Calculated properties

Formula, Space group, Method, Result
CuC10N2H8I2Cl2, "P-1, No. 2", r²SCAN+rVV10, Cu spin moment magnitude (with SOC) 0.59 μ_B
Co3PdPt4, Cmmm, r2SCAN, Co spin moment magnitude (with SOC) 2.22 μ_B; Pd spin moment magnitude (with SOC) 0.33 μ_B; Pt spin moment magnitude (with SOC) 0.37 μ_B; net spin magnetisation including spin-orbit coupling 8.07 μB per formula unit